DFT results

According to r²SCAN, Ni3Pt [Pmmm] has a nearest neighbours (Ni–Ni) of 2.41 Å and a nearest neighbours (Ni–Pt) of 2.57 Å.
At the r²SCAN+rVV10 level, C2H3ClCu2N4S [C2/c] shows a nearest neighbours (C–H) of 1.09 Å, a nearest neighbours (N–N) of 1.31 Å, a nearest neighbours (C–N) of 1.34 Å, a nearest neighbours (C–S) of 1.74 Å, a nearest neighbours (Cu–N) of 1.95 Å and a nearest neighbours (Cu–Cl) of 2.34 Å.
At the r²SCAN level, strontium aluminum fluoride [I4/m] shows a nearest neighbours (Al–F) of 1.77 Å and a nearest neighbours (Sr–F) of 2.39 Å.
At the r²SCAN+U level, manganese tungstate [Cmcm] shows a nearest neighbours (W–O) of 1.76 Å and a nearest neighbours (Mn–O) of 2.11 Å.
At the r²SCAN level, BiAm3Sn4O14 [R-3m] shows a nearest neighbours (Sn–O) of 2.06 Å, a nearest neighbours (Am–O) of 2.29 Å and a nearest neighbours (Bi–O) of 2.31 Å.
According to r²SCAN, YZr3Al8 [P3m1] has a nearest neighbours (Al–Al) of 2.60 Å, a nearest neighbours (Zr–Al) of 3.11 Å and a nearest neighbours (Y–Al) of 3.13 Å.
At the r²SCAN+rVV10 level, SrYMnSe4 [P21/m] shows a nearest neighbours (Mn–Se) of 2.41 Å, a nearest neighbours (Y–Se) of 2.90 Å and a nearest neighbours (Sr–Se) of 3.04 Å.
According to r²SCAN, Cs2Zn2Si8O19 [C2] has a nearest neighbours (Si–O) of 1.59 Å, a nearest neighbours (Zn–O) of 1.91 Å and a nearest neighbours (Cs–O) of 3.02 Å.
At the r²SCAN level, Ba5Mg19Si12 [P-62m] shows a nearest neighbours (Mg–Si) of 2.59 Å and a nearest neighbours (Ba–Si) of 3.45 Å.
At the r²SCAN level, ScHf2Zr5 [I4/mmm] shows a nearest neighbours (Hf–Zr) of 3.19 Å, a nearest neighbours (Sc–Zr) of 3.19 Å and a nearest neighbours (Zr–Zr) of 3.19 Å.
According to r²SCAN, Sc3CoAl3Sn2 [P-62m] has a nearest neighbours (Co–Al) of 2.55 Å, a nearest neighbours (Sc–Co) of 2.63 Å and a nearest neighbours (Al–Sn) of 2.80 Å.
According to r²SCAN+rVV10, EuICl [Pnma] has a nearest neighbours (Eu–Cl) of 2.97 Å and a nearest neighbours (Eu–I) of 3.41 Å.
At the r²SCAN level, Ba3CaZn3 [Cmcm] shows a nearest neighbours (Zn–Zn) of 3.06 Å, a nearest neighbours (Ca–Zn) of 3.19 Å and a nearest neighbours (Ba–Zn) of 3.34 Å.
At the r²SCAN level, Sc3MgAg [Cmcm] shows a nearest neighbours (Sc–Ag) of 2.98 Å and a nearest neighbours (Sc–Mg) of 3.00 Å.
At the r²SCAN level, Ag4GaSn [Imma] shows a nearest neighbours (Ag–Ga) of 2.68 Å and a nearest neighbours (Ag–Sn) of 2.97 Å.
According to r²SCAN+U, K3Ce3PuO8 [R-3m] has a nearest neighbours (Pu–O) of 2.25 Å, a nearest neighbours (Ce–O) of 2.40 Å and a nearest neighbours (K–O) of 2.86 Å.
According to r²SCAN+rVV10, C8H6O2 [P21/c] has a nearest neighbours (C–H) of 1.08 Å, a nearest neighbours (C–O) of 1.22 Å and a nearest neighbours (C–C) of 1.38 Å.
At the r²SCAN level, Rb3NpO4(OH)2·H2O [P21/c] shows a nearest neighbours (O–H) of 0.97 Å, a nearest neighbours (Np–O) of 1.88 Å and a nearest neighbours (Rb–O) of 2.84 Å.
According to r²SCAN, CaIrGa3Al [Pmma] has a nearest neighbours (Ir–Ga) of 2.38 Å, a nearest neighbours (Ir–Al) of 2.56 Å and a nearest neighbours (Ca–Ir) of 2.94 Å.
According to r²SCAN, VCo4Ga5 [P4/mmm] has a nearest neighbours (Co–Ga) of 2.46 Å and a nearest neighbours (V–Ga) of 2.75 Å.
At the r²SCAN level, boron oxide-I shows a nearest neighbours (B–O) of 1.36 Å.
According to r²SCAN, Ba2CoPdN [P4/mmm] has a nearest neighbours (Co–N) of 1.78 Å, a nearest neighbours (Ba–N) of 2.86 Å and a nearest neighbours (Ba–Pd) of 3.37 Å.
At the r²SCAN+rVV10 level, BaCuScSe3 [P21/m] shows a nearest neighbours (Cu–Se) of 2.45 Å, a nearest neighbours (Sc–Se) of 2.67 Å and a nearest neighbours (Ba–Se) of 3.23 Å.
At the r²SCAN+U level, YAc2MoO6 [P21/c] shows a nearest neighbours (Mo–O) of 2.14 Å, a nearest neighbours (Y–O) of 2.24 Å and a nearest neighbours (Ac–O) of 2.49 Å.